- BaNiZrS3 [Cmcm], (130) surface, ending in Ni over Ba: r²SCAN γ_surf 0.46 J/m2
- Ba5 P4(100) [Pnma], outermost layer 2 Ba, subsurface 2 Ba and P: r²SCAN+rVV10 γ_surf 0.66 J/m2